Calculated properties

We ran HSE06 on gold replacing titanium in ordered PbZr<sub>0.5</sub>Ti<sub>0.5</sub>O<sub>3</sub> in R3m, #160 and found that its minimum Au–O interatomic distance in charge state +1 is 1.97 Å, its Au displacement from the ideal lattice site, charge state +1 is 0.17 Å, its minimum Au–O interatomic distance in charge state -1 is 1.99 Å, its Au displacement from the ideal lattice site, charge state -1 is 0.12 Å, its minimum Au–O interatomic distance in charge state -3 is 1.98 Å and its Au displacement from the ideal lattice site, charge state -3 is 1.05 Å.
When the silicon nitride wet-etch step in which water, aided by H<sub>3</sub>PO<sub>4</sub>, cleaves the Si-N bond of the model cluster Si(NH<sub>2</sub>)<sub>3</sub>-N(SiH<sub>3</sub>)<sub>2</sub> in aqueous solution (3 additional explicit water molecules, 1 M etchant, associative mechanism) is calculated with ωB97M-V/C-PCM//B3LYP-D4 (remark: this method missed its lab check; probably overstates the barrier, as another protonated group would leave first; another of the molecules may react from a side branch more easily; ωB97M-V's Si-N barriers are far below those from measured etch rates), the effective activation Gibbs energy at 25 °C (maximum rise above the lowest preceding minimum, reactants included) is 80.0 kJ mol⁻¹ and the lg(k/s⁻¹) per bond from Eyring theory at 25 °C and c(etchant) = 1 mol/L is -1.2.
We ran optB86b-vdW on a PtSSe/SnS<sub>2</sub> van der Waals bilayer sliding from AbC AcB to AbC BaC stacking, upper PtSSe layer with S facing SnS<sub>2</sub>, Se facing vacuum and Pt in between (stacking sequence read from the bottom up, capital letters denote anions, lattice-matched by strain) (remark: not checked against measurements) and found that its lattice constant a is 3.646 Å, its change in the electrostatic potential step (top vacuum minus bottom vacuum) is -203.8 mV and its switchable vertical polarization in 2D (half the absolute difference in areal dipole density between the two states) is 0.902 pC/m.
When the band of the symmetric N-H stretch of weakly hydrogen-bonded NH2 bonded to Si (2 modes per cell) at the reacting site after the step N-MoF5* + NH3 → N-MoF4(NH2)* + HF (earlier: MoF6 binds at N-H and loses F as HF; one surface proton had also moved) on β-Si<sub>3</sub>N<sub>4</sub>(0001) (NH<sub>2</sub>: 6.0 nm⁻², NH: 6.0 nm⁻²) (simulation cell of 1.5 nm²) is calculated with PBEsol (remark: not checked against measurements; the product may have lower forms; rough, from few k-points), the sum of the two in-plane components of the infrared intensity per cell is 220 km/mol.
When an O atom (bonded to H and P; one of 2 alike) of intact adsorbed BuPO3H2 on bare Ru(0001) (coverage 0.63 per nm²) is calculated with r2SCAN+rVV10, the d(O–H) is 0.99 Å, the d(O–P) is 1.57 Å and the Δz above the uppermost heavy atom of the adsorbate-free surface is 3.3 Å.
We ran r2SCAN on S bound to the Al vacancy in Ni<sub>3</sub>Al in Pm-3m, #221 (S in 12-fold Ni coordination) (remark: run without spin, though r2SCAN would give the crystal moments) and found that its shortest S-Ni interatomic distance is 2.24 Å and its distance from S to the nearest ideal Al lattice site (vacant) is 0.42 Å.
We ran r2SCAN on interstitial carbon diffusion in rhombohedral LaAlO<sub>3</sub> (path: the lowest for long-range travel, charge -2) (remark: not checked against measurements) and found that its migration energy ΔE<sub>m</sub> is 2.11 eV.
When the oxidative attack of H<sub>2</sub>O<sub>2</sub> on the Si–Ge bond of the SiH<sub>2</sub>(GeH<sub>3</sub>)–GeH<sub>3</sub> cluster model of SiGe in water (6 extra explicit H2O, [etchant] = 1 M, multistep oxidation pathway) is calculated with ωB97M-V/SMD//B3LYP-D4 (remark: this method missed its lab check; a structure keeps a stray imaginary mode), the E<sub>elec</sub>(PC) rel. to isolated reactants is -448.1 kJ mol⁻¹.
We ran LAK on r2SCAN geometries on a Ga atom (with a share of the trapped electrons; neighbours O at 1.84, 1.96 and 1.97 Å; nearest metal Zn at 2.44 Å; 1.64 Å from the defect) at an O vacancy holding one H (charge -1; as H on metal; the missing O was bonded to 2 Ga and 2 Zn; nearest metals Ga at 1.6 Å, Zn at 1.7 Å, Zn at 2.0 Å, Ga at 2.5 Å and Zn at 3.4 Å) in non-crystalline InGaZnO<sub>4</sub> formed by cooling at 3 kelvin per picosecond (remark: such values missed their lab check; a learned potential made the glass; it may ionize in a larger cell; metals trap two of the electrons, and in HSE06 such forms are almost never as stable as charge +1; the sign means little, as η is near 1) and found that its ⁷¹Ga quadrupolar coupling constant C_Q is 20.9 MHz and its EFG tensor asymmetry is 0.92.
When gaseous PH2(NH2) (name: aminophosphine) is calculated with binary-encounter-Bethe (BEB) theory on G0W0 levels//ωB97X-D3(BJ) (remark: not checked against measurements), the electron energy at the ionization cross section maximum is 66 eV.
We ran transition-state theory on rev-vdW-DF2//r2SCAN+rVV10 on the reaction O-AlMe(OiPr)* + H2O → O-Al(OH)(OiPr)* + CH4 (co-reactant's ligand exchange; following O-H* + AlMe2(OiPr) → O-AlMe(OiPr)* + CH4; the grafted Al is bonded to one O and one OH of the surface) on hydroxylated monoclinic HfO2(-111), with 2.3 terminal OH and 2.3 bridging OH per nm² (1.31 nm² cell) (remark: r2SCAN+rVV10 missed its lab check on barriers; a higher saddle may lie on the way; the barrier may be largely the molecule's release from another site) and found that its log₁₀ of the rate of crossing the barrier from the gas, per free site, in s⁻¹, at p = 1 Torr and T = 300 °C is -2.8, its log₁₀ of the rate of crossing the barrier from the gas, per free site, in s⁻¹, at p = 1 Torr and T = 400 °C is -2.2, its log10 of the rate coefficient in s⁻¹ for crossing the barrier out of the adsorbed state at 100 °C is -9.5, its log10 of the rate coefficient in s⁻¹ for crossing the barrier out of the adsorbed state at 200 °C is -4.9, its log10 of the rate coefficient in s⁻¹ for crossing the barrier out of the adsorbed state at 300 °C is -1.8 and its log10 of the rate coefficient in s⁻¹ for crossing the barrier out of the adsorbed state at 400 °C is 0.3.
When an interstitial iron atom in 4H-SiC (4H polytype, charge +2, atom: C with 4 Si at 1.92 to 1.95 Å and 1 Fe at 2.18 Å, 2.2 Å from the defect) is calculated with r2SCAN ΔSCF (remark: such values missed their lab check), the ΔE<sub>B</sub>(C 1s) relative to the same site in the perfect lattice is 1.46 eV, the C 1s binding energy minus its site-averaged value in the defect-free lattice is 1.48 eV, the initial-state component of the carbon 1s XPS chemical shift, referenced to the same crystallographic site in the defect-free host is 1.66 eV and the screening contribution to the C 1s binding-energy shift with respect to the corresponding site in the pristine crystal is -0.20 eV.
When Be substituting for Ga at an undissociated screw dislocation in GaAs in F-43m, #216 (Burgers vector 1/2⟨110⟩, line along ⟨110⟩, core structure: glide set, reconstructed with a double period, one defect per 16.0 Å of line) is calculated with dielectric-dependent r2SCAN hybrid on r2SCAN geometries (remark: the same calculation in r2SCAN missed its lab check in Si), the binding energy to the dislocation in charge state -1 (positive = attractive) is 0.14 eV.
We ran HSE06-D3(BJ)//r2SCAN+rVV10 on the etch step (*Ge)2(*GeH)Ge(SH) + HF(g) → (*Ge)2(*GeH)GeF + H2S(g) (HF replacing SH) on Ge(100)-(2×1), with one SH and one H on each dimer, and every SH on the same side of the row (at the Ge that starts bonded to S at 2.27, Ge at 2.45, Ge at 2.46 and Ge at 2.51 Å, whose 2.27 Å bond breaks, 1.28 nm² cell) (remark: its k-points omit Γ, so the gap may be too wide) and found that its position of the slab's lowest empty electronic level after the step and loss of any gaseous product (vacuum level set to zero) is -3.93 eV.
We ran HSE06 on r2SCAN geometries on an O atom (bonded to 3 In; 2.15 Å from the defect) at interstitial H (charge -1; as a hydroxyl; nearest metals In at 2.6 Å, In at 2.7 Å, In at 2.8 Å, Zn at 3.2 Å and In at 3.2 Å) in amorphous In-Ga-Zn oxide (In:Ga:Zn = 4:1:1) (remark: such values missed their lab check; a learned potential made the glass; it may ionize in a larger cell; metals trap two of the electrons, and in HSE06 such forms are almost never as stable as charge +1) and found that its ¹⁷O QCC (C_Q) is 3.29 MHz.
When an O atom (of a hydroxyl; neighbours Ga at 2.05 Å (which has 6 O), Ga at 2.12 Å (5 O), In at 2.25 Å (5 O); H at 0.972 Å; 0.97 Å from the defect) at an O vacancy holding two H (charge +2; as one H on metal and a hydroxyl; the missing O was bonded to 2 In and 2 Ga; nearest metals Ga at 1.9 Å, Ga at 2.4 Å, In at 2.5 Å, In at 3.0 Å and In at 3.4 Å) in amorphous In-Ga-Zn oxide (In:Ga:Zn = 2:3:1) is calculated with LAK ΔSCF on r2SCAN geometries (remark: a learned potential made the glass; without the cell's charged background, about 0.2 eV higher per unit of positive charge), the E<sub>B</sub>(O 1s) − ⟨E<sub>B</sub>(O 1s, defect-free film)⟩ is 1.59 eV.
When Ni migration by the vacancy mechanism in Ti in P63/mmc (on Ti's site, paired with a vacancy of Ti) is calculated with optB86b-vdW on r2SCAN geometries (remark: not checked against measurements), the solute–vacancy binding energy (positive = attractive) is 0.08 eV.
We ran r2SCAN on r2SCAN+rVV10 geometries on an O atom (bonded to C, and to Ti of the surface) of intact adsorbed HCOOH on fluorinated anatase TiO2(101), with 5.2 terminal F and 5.2 bridging F per nm² (coverage 0.86 per nm²) and found that its initial-state Bader charge of O (no core hole) is -1.20 e, its net Bader charge of the core-ionized oxygen atom, core-hole charge included is -0.71 e and its Bader electrons gained by the adsorbate upon core-hole creation (overestimates the charge transfer) is 0.19.
When the reaction Ir(cod)Cp(g) + 67/2 N2O(g) → Ir(s) + 12 CO2(g) + CO(g) + 67/2 N2(g) + 17/2 H2O(g) (cod: 1,5-cyclooctadiene) is calculated with ωB97M-V with measured sublimation enthalpies (remark: this method missed its lab check), the reaction enthalpy at 298 K is -103.12 eV.
When a Ga atom (bonded to 4 O; 3.33 Å from the defect) at interstitial H (charge +1; as a hydroxyl; nearest metals Ga at 2.5 Å, Ga at 2.5 Å, Ga at 3.3 Å, Zn at 3.4 Å and Ga at 3.5 Å) in amorphous oxide with a metal composition of In:Ga:Zn = 1:3:2 is calculated with r2SCAN (remark: not checked against measurements; a learned potential made the glass; without the cell's charged background, about 0.2 eV higher per unit of positive charge; with the core hole its sign may differ), the initial-state Ga 1s core-level binding energy shift relative to the Ga average in the defect-free film is 0.34 eV and the initial-state chemical shift of the Ga 1s XPS binding energy from the same atom's defect-free value is 0.07 eV.
We ran r2SCAN+rVV10 on the band of the bend of CH bonded to two C and Mg (the 3rd highest in wavenumber of 4 such; 2 modes per cell) at the reacting site after the step O-SiMe3* + MgCp2 → O-Mg(C5H5)* + Si(C5H5)Me3 (earlier: SiMe3(NMe2) binds at O-H and loses NMe2 as HNMe2) on α-cristobalite SiO2(101) with 4.9 single silanols per nm² (1.6 nm² cell) (remark: such values missed their lab check in r2SCAN+rVV10; the product may have lower forms) and found that its intensity-weighted harmonic frequency ΣI_iω_i/ΣI_i is 879 cm-1.
We ran r2SCAN+rVV10 on the band of the symmetric C-H stretch of CH3 bonded to N (3 modes per cell) at the reacting site after the step N-H* + Hf(NEtMe)4 → N-Hf(NEtMe)3* + HNEtMe on (2×1)-reconstructed Si(100) surface with each dimer capped by one NH<sub>2</sub> and one H and all NH<sub>2</sub> on the same side of the row (simulation cell of 1.2 nm²) (remark: the product may have lower forms) and found that its ⟨d⟩ of the stretching bonds is 1.102 Å and its longitudinal Cartesian force constant between the bonded atoms is 27.0 eV/Å².
We ran r2SCAN ΔSCF on r2SCAN+rVV10 geometries on an O atom (in CH3O3S; bonded to S, and to Y of the surface; one of 3 alike) of the adsorbed product of the step OH* + MeSO3H → O3SMe* + H2O on OH-terminated bixbyite Y<sub>2</sub>O<sub>3</sub>(111) with a bridging OH density of 3.1 nm⁻² (areal coverage of 0.52 per square nanometer) (remark: not checked against measurements; the product may have lower forms) and found that its O 1s core-electron binding energy (CEBE) shift referenced to O attached to S in an isolated CH3SO3H molecule is -1.68 eV, its initial-state part of the O 1s shift (relative to O bonded to S in gaseous MeSO3H) is -0.29 eV and its final-state (screening) part of the O 1s shift (relative to O bonded to S in gaseous MeSO3H) is -1.39 eV.
When AlH2 adsorbed on Al-terminated NiAl(100) is calculated with rev-vdW-DF2, the total net Bader charge summed over the adsorbate atoms is -0.54 e, the adsorption-induced work function change at a coverage of one adsorbate per 1.0 nm² is 0.37 eV and the highest harmonic vibrational frequency of the adsorbate is 1833 cm-1.